Computed values

When Ga2AlAsSb2 (#156) (+2.25% uniaxial deformation along [0001]) is calculated with DFT-PBEsol (remark: without LO-TO splitting), the highest zone-center phonon frequency is 317 cm⁻¹. We ran DFT-r2SCAN on TiSi4C5 (#82) (remark: without LO-TO splitting) and found that its highest zone-center phonon frequency is 822 cm⁻¹. We ran r2SCAN+D3(BJ) on InBiCl6 (#149) (remark: without LO-TO splitting) and found that its highest zone-center phonon frequency is 263 cm⁻¹. We ran PET-MAD-S 1.6 (machine-learned potential) on zinc tin phosphide (ZnSnP2) (#160) (at the lattice parameters of ZnSnAs2) (remark: without LO-TO splitting) and found that its highest zone-center phonon frequency is 307 cm⁻¹.